Calculated properties

We ran r2SCAN+rVV10 on amorphous 61.3ZrO₂-22.7Bi₂O₃-16TiO₂ (mol%) (remark: a learned potential made the glass; this method failed its lab check; its conductivities tend to be low) and found that its Allen–Feldman thermal conductivity κAF at room temperature is 0.736 W/mK and its thermal diffusivity coefficient at room temperature is 0.323 mm²/s. When a-SiO₀.₁₈₁N₁.₂₁₃ is calculated with r2SCAN+rVV10 (remark: a learned potential made the glass; this method failed its lab check; its conductivities tend to be low), the Allen–Feldman thermal conductivity κAF at room temperature is 1.41 W/mK and the thermal diffusivity coefficient at room temperature is 0.682 mm²/s. We ran r2SCAN+rVV10 on amorphous 48TiO₂-29ZrO₂-23SiO₂ (mol%) (remark: a learned potential made the glass; this method failed its lab check; its conductivities tend to be low) and found that its Allen–Feldman thermal conductivity κAF at room temperature is 0.941 W/mK and its thermal diffusivity coefficient at room temperature is 0.408 mm²/s. We ran r2SCAN+rVV10 on amorphous 58SiO₂-42MgO (mol%) (remark: a learned potential made the glass; this method failed its lab check; its conductivities tend to be low) and found that its Allen–Feldman thermal conductivity κAF at room temperature is 1.06 W/mK and its thermal diffusivity coefficient at room temperature is 0.498 mm²/s. We ran r2SCAN+rVV10 on amorphous 28.7La₂O₃-52.9SiO₂-18.4Al₂O₃ (mol%) (remark: a learned potential made the glass; this method failed its lab check; its conductivities tend to be low) and found that its Allen–Feldman thermal conductivity κAF at room temperature is 0.693 W/mK and its thermal diffusivity coefficient at room temperature is 0.337 mm²/s. When a-C₆₃Si₃₇ (mass density 2.143 g cm⁻³) is calculated with r2SCAN+rVV10 (remark: a learned potential made the glass; this method failed its lab check; its conductivities tend to be low), the Allen–Feldman thermal conductivity κAF at room temperature is 0.918 W/mK and the thermal diffusivity coefficient at room temperature is 0.543 mm²/s. We ran r2SCAN+rVV10 on amorphous Ta84Hf16 oxide (remark: a learned potential made the glass; this method failed its lab check; its conductivities tend to be low) and found that its Allen–Feldman thermal conductivity κAF at room temperature is 0.701 W/mK and its thermal diffusivity coefficient at room temperature is 0.311 mm²/s. We ran r2SCAN+rVV10 on amorphous Sb45Ge18S31Se6 (remark: a learned potential made the glass; this method failed its lab check; its conductivities tend to be low) and found that its Allen–Feldman thermal conductivity κAF at room temperature is 0.158 W/mK and its thermal diffusivity coefficient at room temperature is 0.116 mm²/s. We ran r2SCAN+rVV10 on amorphous Ti50Si24La13Nb13 oxide (remark: a learned potential made the glass; this method failed its lab check; its conductivities tend to be low) and found that its Allen–Feldman thermal conductivity κAF at room temperature is 0.880 W/mK and its thermal diffusivity coefficient at room temperature is 0.383 mm²/s. When a-Ge₂₈Se₃₇S₃₅ is calculated with r2SCAN+rVV10 (remark: a learned potential made the glass; this method failed its lab check; its conductivities tend to be low), the Allen–Feldman thermal conductivity κAF at room temperature is 0.149 W/mK and the thermal diffusivity coefficient at room temperature is 0.117 mm²/s. We ran r2SCAN+rVV10 on amorphous 78SiO₂-22ZrO₂ (mol%) (remark: a learned potential made the glass; this method failed its lab check; its conductivities tend to be low) and found that its Allen–Feldman thermal conductivity κAF at room temperature is 0.751 W/mK and its thermal diffusivity coefficient at room temperature is 0.417 mm²/s. We ran r2SCAN+rVV10 on amorphous 75.4SiO₂-9.3Al₂O₃-15.3CaO (mol%) (remark: a learned potential made the glass; this method failed its lab check; its conductivities tend to be low) and found that its Allen–Feldman thermal conductivity κAF at room temperature is 0.949 W/mK and its thermal diffusivity coefficient at room temperature is 0.516 mm²/s. When a-Si₇₈C₁₃N₉ (mass density 2.483 g cm⁻³) is calculated with r2SCAN+rVV10 (remark: a learned potential made the glass; this method failed its lab check; its conductivities tend to be low), the Allen–Feldman thermal conductivity κAF at room temperature is 0.771 W/mK and the thermal diffusivity coefficient at room temperature is 0.424 mm²/s. We ran r2SCAN+rVV10 on amorphous Si42S58 (remark: a learned potential made the glass; this method failed its lab check; its conductivities tend to be low) and found that its Allen–Feldman thermal conductivity κAF at room temperature is 0.273 W/mK and its thermal diffusivity coefficient at room temperature is 0.227 mm²/s. We ran r2SCAN+rVV10 on amorphous 42.9Ta₂O₅-45.7ZrO₂-11.4SiO₂ (mol%) (remark: a learned potential made the glass; this method failed its lab check; its conductivities tend to be low) and found that its Allen–Feldman thermal conductivity κAF at room temperature is 0.723 W/mK and its thermal diffusivity coefficient at room temperature is 0.323 mm²/s. We ran r2SCAN+rVV10 on amorphous 85TiO₂-15TeO₂ (mol%) (remark: a learned potential made the glass; this method failed its lab check; its conductivities tend to be low) and found that its Allen–Feldman thermal conductivity κAF at room temperature is 1.02 W/mK and its thermal diffusivity coefficient at room temperature is 0.407 mm²/s.